{"formula": "trigonal Al6N5P", "sg": "P31m, #157", "case": "+2.4% biaxial strain parallel to (0001)", "xc": "r²SCAN", "remark": "without LO-TO splitting", "top zone-centre optical mode [cm^-1]": 696}